DFT results

Os (0001)/BeAl$_{2}$O$_{4}$ (100) stack; r²SCAN+rVV10 with HSE06 band edges; n-type SBH 5.32 eV